Calculated properties

Crystal & Symmetry & Method & Volume [Å³/atom] \\
\hline
CaZnOS & P63mc & SevenNet-l3i5 (machine-learned potential) & 17.7 \\